Calculated properties

Within r2SCAN, interfacial diffusion of In at the Rh(111)/α-quartz SiO2(0001) coincidence interface with O termination (13:4 lattice match, 13.9° rotation, strains of -1.5% and -1.5% in SiO2) (remark: this method missed its lab check; an idealized interface) is found to have an energy of the substitutional In above the most stable state of In there of 0.00 eV and an energy of the pair of substitutional In and a vacancy on Rh sites above the most stable state of In there of 0.18 eV.